First-principles data

compound  symmetry  system  functional  remark  result
tetragonal CuPdHfGe₂  I-4m2, No. 119  -  SevenNet-l3i5 (machine-learned potential)  -  lowest zone-centre optic mode frequency (negative when imaginary) 63.43 cm⁻¹
hexagonal Ag₄PdSr  P-6m2, No. 187  -3% biaxial strain parallel to (10-10), zero out-of-plane strain  PBEsol  -  lowest zone-centre optic mode frequency (negative when imaginary) 50.28 cm⁻¹
wolframite-type nickel molybdate  -  (010) biaxial strain, ε = +1%  PBEsol  not the ground state  lowest zone-centre optic mode frequency (negative when imaginary) 108.9 cm⁻¹
tetragonal CrWHf₄  P4/mmm, No. 123  -  r2SCAN  -  lowest zone-centre optic mode frequency (negative when imaginary) 48.83 cm⁻¹
hcp iron  P6₃/mmc, No. 194  (11-20) biaxial strain, ε = +0.75%  PET-OMat-S (machine-learned potential)  -  lowest zone-centre optic mode frequency (negative when imaginary) 235.4 cm⁻¹
hexagonal LiKTe  P6₃/mmc, No. 194  -  LDA  -  lowest zone-centre optic mode frequency (negative when imaginary) 57.89 cm⁻¹; average ε_∞ 4.626; polarization-averaged long-wavelength refractive index 2.151; optical anisotropy Δn (n_e − n_o) 0.008
cubic SnCoFeV  F-43m, No. 216  -  PBEsol  -  lowest zone-centre optic mode frequency (negative when imaginary) 157.6 cm⁻¹
Pt2Mo-type Ni₂V  Immm, No. 71  uniaxially strained by +2% along [001]  PET-OMAD-S (machine-learned potential)  -  lowest zone-centre optic mode frequency (negative when imaginary) 190.7 cm⁻¹